At the r2SCAN level, C on O's site near the interface of amorphous SiO2 on amorphous InGaZnO4 (2.5 Å into the amorphous InGaZnO4 from interface 2) (remark: one site in one model; one charge is only metastable; the glass itself may hold the carrier; includes a wider rearrangement of the stack; its depth differs with its charge; the same calculation in HSE06 missed its lab check) shows an E_t − E_v (0/-1), a-InGaZnO₄ of 1.72 eV.